Simulation summary

With r2SCAN meta-GGA, we obtain for cleavage through a sheet of Fe on Co sites in the (111) plane of CoSi2 (space group Fm-3m) (fluorite-type structure, 2.05 Fe per nm² or 1 per 4 primitive cells of the plane, neutral cell, cut between atomic planes 1.53 Å apart, with Si outermost on both sides, with Fe on the relaxed surface after cleaving) a Bader charge on Fe of -0.66 e, a shortest Fe-Si interatomic distance of 2.294 angstrom, a z(Fe) − z(topmost host atom) of -0.59 angstrom and a μ(Fe) of 1.60 μB.